Computed values

Within RPBE//r2SCAN+rVV10, the reaction Zr(NMe2)4 → Zr(NMe2)3* + NMe2* (Zr(NMe2)4 = tetrakis(dimethylamido)zirconium) on bare ruthenium(0001) (supercell area of 1.01 nm²) (remark: not checked against measurements) is found to have a reaction energy to the adsorbed products, relative to the separated reactants of 0.25 eV.
the TiF3(a) → TiF2(a) + F(a) step on the C49-TiSi2(021) slab terminated by Si (bulk cell with a < c < b) was studied in r2SCAN+rVV10//rev-vdW-DF2 (remark: this method puts whole depositions too far uphill; the surface itself rearranges), where its energy of reaction with all species adsorbed separately equals 0.26 eV.
Within RPBE//rev-vdW-DF2, the elementary step CH3NC* → CH2NC* + H* at the Al/Co-terminated (110) surface of CoAl (remark: not checked against measurements) is found to have an energy of reaction with all species adsorbed separately of 0.10 eV.
Within r2SCAN+rVV10//rev-vdW-DF2, the reaction CH2C(C)CH* → CHC(C)CH* + H* on Mo(111) (remark: not checked against measurements) is found to have an energy of reaction with all species adsorbed separately of -0.20 eV.
Within RPBE//rev-vdW-DF2, the reaction AlH(hfac)* → Al(hfac)* + H* on Al-terminated θ-CuAl2(001) (hfac: hexafluoroacetylacetonate) (remark: this method puts whole depositions too far uphill) is found to have an energy of reaction with all species adsorbed separately of 0.79 eV.
Within rev-vdW-DF2, the surface reaction Ir(C2H5)Cl2_ads → Ir(C2H4)Cl2_ads + H_ads on single-crystal Ir(111) (remark: this method puts whole depositions too far uphill) is found to have an energy of reaction with all species adsorbed separately of -0.30 eV.
Within optB88-vdW//rev-vdW-DF2, the reaction AlH2(Cp)* → AlH(Cp)* + H* on Al/Ni-terminated NiAl(110) (remark: this method puts whole depositions too far uphill) is found to have an energy of reaction with all species adsorbed separately of -0.14 eV.
The reaction O-H* + HfCl4 → O-HfCl3* + HCl at a full inhibitor layer of butanethiol (bound by BuSH + OH* → C4H9S* + H2O; 3.0 per nm²) on hydroxylated monoclinic ZrO2(-111), with 4.5 bridging OH per nm² (1.33 nm² cell) was studied in r2SCAN+rVV10 (remark: not checked against measurements), where its reaction energy to the fully separated products, referenced to the separated reactants equals -1.02 eV.
The etch step *AgF + *F → AgF2(g) (the Ag is an adatom, and takes F from the terrace) on Ag(111) whose terrace holds 3.5 F atoms per nm² (cell area 1.15 nm²) was studied in RPBE//r2SCAN+rVV10 (remark: not checked against measurements; the open-shell product is less sure), where its reaction energy including product desorption equals 2.03 eV, its product desorption energy equals 2.24 eV and its E_des (from the most stable adsorbed form found) equals 2.30 eV.
cyclo[CH(O)CH2CH2CHCHCH2CH2CH]* → cod* + O* on Rh(111) (cod: 1,5-cyclooctadiene) was studied in optB88-vdW//rev-vdW-DF2 (remark: not checked against measurements), where its energy of reaction with all species adsorbed separately equals -0.53 eV.
Within optB88-vdW//rev-vdW-DF2, the dissociation of Al(Me-amd)(C2H5)* into Al(Me-amd)* and C2H5* on Al/Ir-terminated IrAl(110) (Me-amd: N,N'-dimethylacetamidinate) (remark: this method puts whole depositions too far uphill) is found to have an energy of reaction with all species adsorbed separately of -0.20 eV.
The reaction Si-OH + NH3 → Si-NH2 + H2O of one molecule with one Si-OH bond in amorphous SiO2 with one OH group per six Si atoms (Si36O75H6 model) (for cleavage of one typical Si–O bond of length 1.61 Å, Si center bound to 4 O, departing O bound to 1 H and 1 Si, Si–O–H angle 123°) was studied in rev-vdW-DF2 on r2SCAN+rVV10 geometries (remark: the same calculation in r2SCAN+rVV10 missed its lab check on reaction energies; the glass is a bond-switching model), where its E_products − E_reactants (free molecule and empty glass as reactants, byproduct removed to the gas phase) equals 0.44 eV.
Within rev-vdW-DF2, the Hf(NH3)I3*-to-Hf(NH2)(HI)I2* step over the Hf/N-terminated HfN(100) facet (remark: this method puts whole depositions too far uphill; the program warned about an electronic state) is found to have an energy of reaction with all species adsorbed separately of 0.87 eV.
Within ωB97M-V//r2SCAN+rVV10, the reaction O-H* + MoO2Br2 → O-MoOBr2(OH)* on a-SiO2 (4.1 OH/nm²) (supercell area of 1.45 nm²) (remark: not checked against measurements; one patch of a glass that a learned potential made; the slab has a lower form) is found to have a reaction energy to the adsorbed products, relative to the separated reactants of -0.15 eV.
Within optB88-vdW//rev-vdW-DF2, the reaction cyclo[C(CH2CH3)(SiCl2)CHCHCHCH]* → (EtCp)* + SiCl2* on Si-terminated IrSi(011) (axes b < a < c) (remark: not checked against measurements) is found to have an energy of reaction with all species adsorbed separately of 0.10 eV.
Within rev-vdW-DF2, the reaction Ni(Me-amd)* → Ni* + Me-amd* on Ni/Si-terminated NiSi(111) (Me-amd: N,N'-dimethylacetamidinate) (remark: this method puts whole depositions too far uphill) is found to have an energy of reaction with all species adsorbed separately of -0.07 eV.